compound  system  theory  remark  harmonic wavenumber [cm-1]  harmonic wavenumber with D in place of H [cm-1]
(101)-oriented alpha-cristobalite SiO2 with 4.9 Q3 Si-OH surface sites per nm²  band of the torsion of OH bonded to Ge (mixed with the torsion of OH bonded to Si; the lower in wavenumber of 2 such; one mode per cell) at the reacting site after the step Ge-O-H* + Hf(NMe2)4 → Ge-O-Hf(NMe2)3* + HNMe2 (earlier: GeCl4 binds at O-H and loses Cl as HCl, then H2O replaces the grafted group's Cl with OH, releasing HCl (three times)), 1.6 nm² cell  r2SCAN+rVV10  such values missed their lab check in r2SCAN+rVV10; the product may have lower forms; less sure, as it couples to atoms that were held  544  403